Computed values

* NiSO4 in Cmcm: r²SCAN+U average nickel spin moment with its induced spin polarisation included 2 μ_B
* MgVPt6 in P4/mmm: r²SCAN average vanadium spin moment with its induced spin polarisation included 0.77 μ_B
* AgCrS4Ti in I2_12_12_1: r²SCAN average chromium spin moment with its induced spin polarisation included 3 μ_B
* Cl6MoNa in P4_2/m: r²SCAN+U+rVV10 average molybdenum spin moment with its induced spin polarisation included 1 μ_B
* MgV2Rh3 in P4/mmm: r²SCAN average vanadium spin moment with its induced spin polarisation included 1.05 μ_B
* CoLa8Zn2 in C2/m: r²SCAN average cobalt spin moment with its induced spin polarisation included 0.93 μ_B
* CuTe4Ti2 in Fd-3m: r²SCAN average titanium spin moment with its induced spin polarisation included 0.52 μ_B
* MnO6SbZn2 in P1: r²SCAN+U average manganese spin moment with its induced spin polarisation included 4 μ_B
* Cl8Ge3Mn in P1: r²SCAN+U+rVV10 average manganese spin moment with its induced spin polarisation included 5 μ_B
* cobalt(II) hexafluoroantimonate in P-1: r²SCAN+U+rVV10 average cobalt spin moment with its induced spin polarisation included 3 μ_B
* copper(II) uranate in P2_1/c: r²SCAN+U average copper spin moment with its induced spin polarisation included 1 μ_B
* Cr3Ir in Pm-3n: r²SCAN average chromium spin moment with its induced spin polarisation included 2.14 μ_B